{"formula": "yttrium molybdenum boride YMoB4", "sg": "Pbam", "xc": "r2SCAN meta-GGA", "bulk elastic modulus [GPa]": 221}
{"formula": "thallium gold bromide TlAuBr4", "sg": "C2/c", "case": "(31-1) surface", "xc": "r2SCAN+rVV10", "specific surface energy [J m⁻²]": 0.23}
{"formula": "CdP4", "sg": "P21/c", "xc": "DFT (PBEsol)", "bulk elastic modulus [GPa]": 65}
{"formula": "rock-salt gadolinium antimonide", "xc": "r2SCAN+rVV10", "rigidity modulus [GPa]": 39, "Young's modulus (Y) [GPa]": 98}
{"formula": "Ba2TmGaSe5", "sg": "Cmc21", "xc": "r2SCAN meta-GGA", "ΔEf [eV/atom]": -1.92}
{"formula": "titanium tantalum tungsten carbide Ti7Ta8WC16", "sg": "P-1", "case": "(103) surface", "xc": "r2SCAN meta-GGA", "specific surface energy [J m⁻²]": 1.71}
{"formula": "Mg4HgS5", "sg": "Cmc21", "xc": "r2SCAN+rVV10", "theoretical density [g/cm³]": 3.31, "E_compound − E_competing phases [meV per atom]": 51, "cohesive energy [eV/atom]": 3.69}
{"formula": "cesium strontium phosphide CsSrP", "sg": "P4/nmm", "case": "gap: HSE06, wavelength: 589, thickness: 500", "xc": "r2SCAN with independent particles and HSE06's gap, where absorption reaches 1 per μm", "remark": "by direct transitions alone, 0.25 eV above the indirect gap", "photon energy at α = 1 × 10⁴ cm⁻¹ [eV]": 2.13}